First-principles data

## adsorbate-free Mo (110) facet, surface Mo atom (bonded to 10 Mo, and to C of the adsorbate; level with the adsorbate-free surface's top heavy atom; one of 2 alike) beside the adsorbed product of the step Et* → CH2=CH2* + H* (earlier: Et is adsorbed alone), areal coverage of 0.89 per square nanometer
r²SCAN+rVV10 results
remark: the product may have lower forms
min. Mo-Mo bond distance: 2.67 angstrom
maximum bond distance r_max(Mo–Mo): 3.16 angstrom
interatomic distance of the Mo-C bond (substrate to adsorbate): 2.49 angstrom